Simulation summary

Compound  Symmetry  System  Theory  Remark  Result
wurtzite ZnO  P63mc  Si on Zn's site next to a vacancy of Zn, charge 0, C1 symmetry, local vibrational mode: the 2nd highest of 5 found about its light atoms, mainly a stretch of O-Si  HSE06 at r²SCAN's lattice  its lab check passed, but had no case like this; further local modes may be missing  ν_harm 830 1/cm
rutile tin(IV) oxide  P42/mnm, tetragonal  substitutional Sc on the Sn site (Sc_Sn), charge +1, spin 1, about C2v symmetry, nucleus: O with 2 Sn at 2.06 Å and 1 Sc at 2.08 Å, 2.9 Å from the atom with the most spin, mean of 2 alike  HSE06 hybrid DFT  -  ¹⁷O A-tensor eigenvalue of smallest magnitude 0.18 MHz; intermediate-magnitude principal value of the ¹⁷O hyperfine tensor -2.56 MHz; oxygen-17 hyperfine interaction tensor eigenvalue farthest from zero -9.43 MHz; core contribution to the ¹⁷O Fermi contact term 3.27 MHz
thermal ALD of TiSi2 on Si/Ti-terminated C54-TiSi2(131) (axes a < b < c) from Ti(CH3CH(CH3)O)4, then Si3H8  -  doses: 10 Pa for 2 s then 100 Pa for 10 s, with 5 s purges  a mean-field microkinetic model on RPBE//rev-vdW-DF2 (worse than guessing on published processes)  this model missed its lab check; growth from the precursor alone may be false; the model has no sink for the precursor's carbon, so any that stays limits growth; saturation is unsure, as dense layers rebuild the surface; no growth of TiSi2, with solid SiC favoured; that may be false, as this functional puts deposition too far uphill  net Si GPC at 100 °C 0.00 atoms/nm²; net Ti GPC at 100 °C 0.00 atoms/nm²; net Si GPC at 200 °C 0.10 atoms/nm²; net Ti GPC at 200 °C 0.051 atoms/nm²
the aqueous cleavage of the Si-Si bond of SiH(OSiH3)(SiH3)-SiH3 (a cluster model of silicon's native oxide) by F⁻ with NH4⁺  -  3 further explicit waters, etchant at 1 mol/L, its parts already together, an alternative to the lowest path found, direct path with no adduct  r²SCAN-D4/SMD//B3LYP-D4  this method missed its lab check  overall free-energy barrier ΔG‡ (25 °C, largest climb from the reactants or any earlier minimum) 76.2 kJ mol⁻¹